First-principles data

| Formula | Symmetry | System | Theory | Band-gap energy of the bands employed, from HSE06 with spin-orbit coupling (SOC) [eV] |
|---|---|---|---|---|
| Sn3Te2Se | Pnma | temperature: 900, bands: hse06, carriers: electrons, doping: 19 | r2SCAN's bands fitted to HSE06's (with spin-orbit coupling) | 0.60 |
| BaCu2SnTe2Se2 | P3121 | temperature: 600, bands: hse06, carriers: electrons, doping: 19 | r2SCAN's bands fitted to HSE06's (with spin-orbit coupling) | 1.04 |
| Li2CdCl4 | P4_122 | temperature: 600, bands: hse06, carriers: electrons, doping: 19 | r2SCAN's bands fitted to HSE06's (with spin-orbit coupling) | 5.50 |
| La3Cu3Bi2Sb2 | I2_13 | temperature: 300, bands: hse06, carriers: holes, doping: 19 | r2SCAN's bands fitted to HSE06's (with spin-orbit coupling) | 0.26 |
| InSnAsSe | R3m | temperature: 300, bands: hse06, carriers: electrons, doping: 19 | r2SCAN's bands fitted to HSE06's (with spin-orbit coupling) | 0.51 |
| InAlSb2 | I-42d | temperature: 300, bands: hse06, carriers: holes, doping: 19 | r2SCAN's bands fitted to HSE06's (with spin-orbit coupling) | 1.15 |
| MgHgAs8 | P2_1 | temperature: 600, bands: hse06, carriers: electrons, doping: 19 | r2SCAN's bands fitted to HSE06's (with spin-orbit coupling) | 0.69 |
| Au3TaTe4 | P-43m | temperature: 600, bands: hse06, carriers: holes, doping: 19 | r2SCAN's bands fitted to HSE06's (with spin-orbit coupling) | 1.65 |
| AuGa5Te8 | P-42m | temperature: 600, bands: hse06, carriers: holes, doping: 19 | r2SCAN's bands fitted to HSE06's (with spin-orbit coupling) | 0.76 |
| OsW2Te4 | P-1 | temperature: 600, bands: hse06, carriers: electrons, doping: 19 | r2SCAN's bands fitted to HSE06's (with spin-orbit coupling) | 0.40 |
| Ag2CdSiTe4 | I-42m | temperature: 300, bands: hse06, carriers: holes, doping: 19 | r2SCAN's bands fitted to HSE06's (with spin-orbit coupling) | 0.90 |
| ScInSe2 | R-3m | temperature: 600, bands: hse06, carriers: holes, doping: 19 | r2SCAN's bands fitted to HSE06's (with spin-orbit coupling) | 0.45 |